DFT results

With r2SCAN, of the electrons alone, at long wavelengths, we obtain for Bi3S4Cl [P2_1/m] a birefringence of 0.703 and a refractive index n of 2.642.